Simulation summary

Formula, Space group, System, Method, Result
La₂Cu₂O₅, Pbam, +0.8% equibiaxial strain in (100), r2SCAN, longest distance from Cu to its first shell of neighbours 1.963 Å; strain normal to the (100) plane -0.862 %
ordered SnCd₂Se₁.₅Te₁.₅, Cm, -, PBEsol, calculated smallest direct gap 0.742 eV